Simulation summary

pristine (-111) facet of m-HfO2, B atom (bonded to 3 Cl, and to O of the surface) of intact adsorbed BCl3, surface concentration Γ = 0.76 nm⁻²; r2SCAN+rVV10; minimum B–Cl bond length 1.80 Å; distance from B to its farthest bonded Cl neighbor 2.02 Å; B(adsorbate)-O(surface) bond distance 1.37 Å; height relative to the topmost heavy atom of the surface before adsorption 1.3 Å
clean (0001)-oriented α-Al2O3 surface, B atom (in BCl2; bonded to 2 Cl, and to 2 O of the surface) of reacted BCl3 (split into BCl2 (on Al and O) and Cl (on Al)), surface concentration Γ = 0.73 nm⁻²; r2SCAN+rVV10 (remark: other products may be lower); minimum B–Cl bond length 1.97 Å; distance from B to its farthest bonded Cl neighbor 2.03 Å; min. B-O bond length (to surface) 1.40 Å; B-O bond length to surface (max) 1.46 Å; height relative to the topmost heavy atom of the surface before adsorption 1.2 Å
amorphous SiO2 with a surface OH density of 4.1 nm⁻², B atom (in BCl2; bonded to 2 Cl, and to O of the surface) of the adsorbed product of the step O-H* + BCl3 → O-BCl2* + HCl, surface concentration Γ = 0.69 nm⁻²; r2SCAN+rVV10 (remark: one small patch, and a learned potential made the glass; the surface is metastable, as it has a lower form; the product may have lower forms); minimum B–Cl bond length 1.74 Å; distance from B to its farthest bonded Cl neighbor 1.78 Å; B(adsorbate)-O(surface) bond distance 1.33 Å; height relative to the topmost heavy atom of the surface before adsorption 0.2 Å
bare, unpassivated (10-10) AlN, B atom (in BCl2; bonded to 2 Cl, and to N of the surface) of reacted BCl3 (split into BCl2 (on Al and N) and Cl (on Al)), surface concentration Γ = 1.08 nm⁻²; r2SCAN+rVV10 (remark: other products may be lower); minimum B–Cl bond length 1.79 Å; distance from B to its farthest bonded Cl neighbor 1.82 Å; B(adsorbate)-N(surface) bond distance 1.38 Å; height relative to the topmost heavy atom of the surface before adsorption 1.3 Å
bare Rh(111), B atom (in BCl2; bonded to 2 Cl, and to 2 Rh of the surface) of reacted BCl3 (split into BCl2 (on Rh) and Cl (on Rh)), coverage 1.01 per nm²; r2SCAN+rVV10 (remark: other products may be lower); minimum B–Cl bond length 1.84 Å; distance from B to its farthest bonded Cl neighbor 1.86 Å; B(adsorbate)-Rh(surface) bond distance 2.07 Å; height relative to the topmost heavy atom of the surface before adsorption 1.6 Å
unpassivated silicon (100) in the p(2×2) tilted-dimer structure, B atom (in BCl2; bonded to 2 Cl, and to Si of the surface) of reacted BCl3 (split into BCl2 (on Si) and Cl (on Si)), surface concentration Γ = 0.85 nm⁻²; r2SCAN+rVV10 (remark: other products may be lower); minimum B–Cl bond length 1.74 Å; distance from B to its farthest bonded Cl neighbor 1.75 Å; B(adsorbate)-Si(surface) bond distance 2.00 Å; height relative to the topmost heavy atom of the surface before adsorption 1.5 Å